{"compound": "ordered Hf₀.₅Ti₀.₅Cr₂", "space_group": "Pmma, no. 51", "system": "m/n superlattice, m = 2, n = 2", "method": "r²SCAN", "E_f [eV atom⁻¹]": 0.10}
{"compound": "Co2GaGe", "space_group": "Fm-3m", "method": "optPBE-vdW", "E_f [eV atom⁻¹]": -0.12}
{"compound": "Cs2AuCuSe2", "space_group": "C2/m", "method": "PBEsol", "E_f [eV atom⁻¹]": -0.72}
{"compound": "CsKTlGaPb₂", "space_group": "Pm, no. 6", "system": "m/n superlattice, m = 2, n = 2", "method": "AM05", "remark": "doubtful: it includes the strain energy of another functional's geometry", "E_f [eV atom⁻¹]": -0.18}
{"compound": "ordered GaTe₀.₅Se₀.₅", "system": "free-standing 2D crystal", "method": "rev-vdW-DF2", "E_f [eV atom⁻¹]": -0.37}
{"compound": "TaNbFe₄Pt₂", "space_group": "P4/mmm, no. 123", "system": "m/n superlattice, m = 1, n = 1", "method": "r²SCAN", "remark": "doubtful: it includes the strain energy of another functional's geometry", "E_f [eV atom⁻¹]": -0.18}
{"compound": "TiV₂Mo", "space_group": "Immm, no. 71", "method": "PET-OMat-S (machine-learned potential)", "E_f [eV atom⁻¹]": -0.04}
{"compound": "Co2CuSn", "space_group": "Amm2", "method": "LDA", "remark": "doubtful: it includes the strain energy of another functional's geometry", "E_f [eV atom⁻¹]": 0.03}
{"compound": "La2ZnCdSi2", "space_group": "Imm2", "system": "1 + 1 superlattice", "method": "r²SCAN", "E_f [eV atom⁻¹]": -0.64}
{"compound": "NaLiPbGeCl₆", "space_group": "R3, no. 146", "method": "GAM", "E_f [eV atom⁻¹]": -1.34}
{"compound": "CsBaSb", "space_group": "P63/mmc", "method": "TPSS", "E_f [eV atom⁻¹]": -0.82}
{"compound": "Zn₄S₂TeSe", "space_group": "P222₁, no. 17", "system": "m/n superlattice, m = 2, n = 2", "method": "PBEsol", "E_f [eV atom⁻¹]": -0.65}